{"formula": "amorphous InGaZnO₄ (a-InGaZnO₄)", "case": "Zn atom (bonded to 4 O; 3.64 Å from the defect) at an O vacancy (charge +2; the missing O was bonded to 1 In and 2 Zn; nearest metals In at 2.2 Å, Zn at 2.4 Å, Zn at 2.5 Å, Ga at 2.7 Å and Ga at 2.8 Å)", "xc": "r2SCAN", "remark": "such values missed their lab check; a learned potential made the glass", "quadrupole coupling C_Q of ⁶⁷Zn [MHz]": -28.3, "field-gradient asymmetry η": 0.26}